Calculated properties

Compound  Symmetry  System  Method  Result
HfNi6Ge3Si3  P-6m2  -0.75% biaxial strain in the (0001) plane  DFT-PBEsol  density of states within about 0.4 eV of the Fermi level 0.562 states/eV per atom; energy relative to the unstrained cell 1.785 meV/atom; mean in-plane stress, positive in tension -2.664 GPa
wurtzite Si0.5Ge0.5  -  -  DFT-PBE  lattice constant a 3.943 Å; lattice constant c 6.512 Å; density 3.815 g/cm³; mean distance to the nearest neighbour 2.419 Å
InGa4AlP6  Cm  +0.5% biaxial strain in the (100) plane  HSE06@PBE  calculated band gap 2.14 eV
Sr2HfSnO6  P4/mmm  at 6 GPa  DFT (LDA)  calculated band gap 4.17 eV